Calculated properties

When a (1 1 0) slab of B2 LaMg (Pm-3m, cubic) (slab thickness = 16.8 Å) is calculated with DFT (r2SCAN), the electron work function is 3.22 eV.